Q: What does r2SCAN+D3(BJ) give for AuSTeY (space group No. 166)?
A: The formation energy from the elements is -1.3 eV/atom.

Q: What does DFT-HSE06 give for Fe₅Hf₄Zr (space group No. 123)?
A: The formation energy from the elements is 0.1 eV/atom.

Q: What does DFT-r2SCAN give for WSTe (space group P2/m) (remark: doubtful: it includes the strain energy of another functional's geometry)?
A: The formation energy from the elements is -0.2 eV/atom.

Task: estimate the DFT-r2SCAN result for F₆ScTl (space group No. 148).
Answer: formation energy from the elements -3.1 eV/atom